Simulation summary

## fluorine substituting for oxygen in amorphous gallium zinc oxide with Ga:Zn = 5:1, O site originally coordinated by two Ga at 1.81 and 1.84 Å and one Zn at 2.08 Å
r2SCAN results
remark: a learned potential made the glass; not checked against measurements; one site in one model
Fermi level, counted upwards from the conduction band minimum, at which the ion takes two electrons and parts into a neutral O vacancy and a distant ion (charge +1): -0.07 eV

## substitutional fluorine impurity (F_O) in amorphous In-Ga-Zn-O of composition In:Ga:Zn = 1:1:4, O site originally coordinated by two Ga at 1.85 and 1.85 Å and one Zn at 1.92 Å
DD-PBE0 results
remark: a learned potential made the glass; not checked against measurements; one site in one model
Fermi level, counted upwards from the conduction band minimum, at which the ion takes two electrons and parts into a neutral O vacancy and a distant ion (charge +1): 0.31 eV

## Cl on O's site in amorphous In-Ga-Zn oxide (In:Ga:Zn = 1:3:2), at an O site originally bonded to Ga at 1.79 Å, Zn at 1.94 Å, Zn at 2.10 Å, In at 2.41 Å
HISS results
remark: a learned potential made the glass; not checked against measurements; one site in one model; includes a lasting rearrangement of the glass
Fermi level, counted upwards from the conduction band minimum, at which the ion takes two electrons and parts into a neutral O vacancy and a distant ion (charge +1): -0.72 eV

## fluorine substituting for oxygen in amorphous indium gallium oxide with In:Ga = 3:1, in place of an O atom that was bonded to two Ga (1.84, 1.98 Å) and two In (2.24, 2.43 Å)
HSE06 results
remark: a learned potential made the glass; not checked against measurements; one site in one model
Fermi level, counted upwards from the conduction band minimum, at which the ion takes two electrons and parts into a neutral O vacancy and a distant ion (charge +1): 0.95 eV

## one F atom replacing one O atom in a-In2O3, at an O site with original In–O bond lengths of 2.05, 2.11, 2.20 and 2.23 Å
HSE06 (relaxed in HSE06) results
remark: a learned potential made the glass; not checked against measurements; one site in one model
Fermi level, counted upwards from the conduction band minimum, at which the ion takes two electrons and parts into a neutral O vacancy and a distant ion (charge +1): 1.11 eV

## O-site Cl dopant in low-density a-InGaZnO4 (5.24 g/cc), O site originally coordinated by two Ga at 1.84 and 1.84 Å and one Zn at 2.04 Å
r2SCAN results
remark: a learned potential made the glass; not checked against measurements; one site in one model
Fermi level, counted upwards from the conduction band minimum, at which the ion takes two electrons and parts into a neutral O vacancy and a distant ion (charge +1): 0.29 eV

## fluorine substituting for oxygen in amorphous gallium zinc oxide with Ga:Zn = 1:5, O site originally coordinated by two Ga at 1.82 and 1.84 Å and one Zn at 1.98 Å
HSE06 (relaxed in HSE06) results
remark: a learned potential made the glass; not checked against measurements; one site in one model
Fermi level, counted upwards from the conduction band minimum, at which the ion takes two electrons and parts into a neutral O vacancy and a distant ion (charge +1): 0.32 eV

## F on O's site in amorphous In-Ga-Zn oxide (In:Ga:Zn = 5:1:3), at an O site originally bonded to Ga at 1.79 Å, Zn at 1.88 Å, In at 2.10 Å
HISS results
remark: a learned potential made the glass; not checked against measurements; one site in one model
Fermi level, counted upwards from the conduction band minimum, at which the ion takes two electrons and parts into a neutral O vacancy and a distant ion (charge +1): 0.36 eV

## chlorine substituting for oxygen in amorphous indium zinc oxide with In:Zn = 5:1, mean across sites
HISS results
remark: a learned potential made the glass; not checked against measurements; the sites that gave a value needn't be typical; some of the neutral vacancies are shallow in r2SCAN, and may ionise in a larger cell
Fermi level, counted upwards from the conduction band minimum, at which the ion takes two electrons and parts into a neutral O vacancy and a distant ion (charge +1): 0.89 eV

## substitutional fluorine impurity (F_O) in amorphous In-Ga-Zn-O of composition In:Ga:Zn = 4:1:1, on a threefold-coordinated O site with In neighbors at 2.08, 2.12 and 2.13 Å in the pristine host
DD-PBE0 results
remark: a learned potential made the glass; not checked against measurements; one site in one model; includes a lasting rearrangement of the glass
Fermi level, counted upwards from the conduction band minimum, at which the ion takes two electrons and parts into a neutral O vacancy and a distant ion (charge +1): 0.48 eV